The (100) face of MgSiTe4Tl2 (space group #121) (12.5 Å film) was studied in TM, where its calculated band gap equals 0.98 eV.
The (100) face of Ag8Y3 (space group #12) (9.1 Å film) was studied in DFT-HSE06, where its calculated band gap equals 0.00 eV.
GeHfO8Ti2 (space group #65) was studied in DFT-r2SCAN, where its calculated band gap equals 2.26 eV.
Within EV93, the (11-20) face of MoN2V (space group #187) (4.2 Å film) is found to have a calculated band gap of 0.00 eV.
An isolated sheet of GeTe4Ti (space group #36) (1 layer) was studied in HSE06+D3(BJ), where its calculated band gap equals 1.05 eV.
Within DFT-HSE06, AlCa2Ir2 (space group #71) is found to have a calculated band gap of 0.00 eV.
The (001) surface of Zr5Te4 (space group I4/m) (7.6 Å film) was studied in HISS, where its calculated band gap equals 0.00 eV.
CaClCsFH (space group #47) was studied in vdW-DF-cx, where its calculated band gap equals 3.40 eV.